Computed values

| Formula | Space group | System | Theory | Remark | Result |
|---|---|---|---|---|---|
| sodium lithium sulfide (Na3LiS4) | P-6m2, hexagonal | - | derived from AFQMC on cohesion (with the RPA's size correction) | - | correlation contribution to the cohesive energy 1.20 eV per atom |
| potassium silver fluoride (KAg4F5) | I4/m, tetragonal | (100) surface | r2SCAN+rVV10 | - | surface energy 0.5 J/m2 |
| copper titanium sulfide (Cu3Ti3S8) | R-3m, rhombohedral | (0001) surface | r2SCAN meta-GGA | - | surface energy 0.3 J/m2 |
| cesium platinum hydride (Cs2PtH6) | Fm-3m, cubic | - | r2SCAN meta-GGA | - | bulk modulus 14 GPa |
| Hf-Mn-Ga compound HfMn2Ga5 | I4/mmm, tetragonal | - | PBEsol+DMFT at 600 K with a fixed double counting | - | magnetic ions' share of the states at the poorer edge of the gap by DMFT, taken as 0 if there is no gap or a wide band sets it 0.00 %; mean lasting moment of the Mn atoms by DMFT 2.77 μB |
| InF3 (indium(III) fluoride) | R-3c, rhombohedral | - | AFQMC on cohesion (against r2SCAN) | - | correction by AFQMC to the cohesive energy -0.03 eV per atom |
| silver fluoride (Ag2F3) | R-3c, rhombohedral | (01-18) surface | r2SCAN meta-GGA | perhaps lowered by a distortion | surface energy 0.2 J/m2 |
| cadmium beryllium telluride (Cd3BeTe4) | P-43m, cubic | - | a photovoltaic cell's simulation (drift-diffusion, with HSE06's gap and AMSET on r2SCAN's bands) | - | cell efficiency under the laser at 638 nm 54.7 %; fill factor under the laser at 638 nm 81 %; short-circuit current per watt under the laser at 638 nm 484 mA/W; open-circuit voltage under the laser at 638 nm 1.39 V |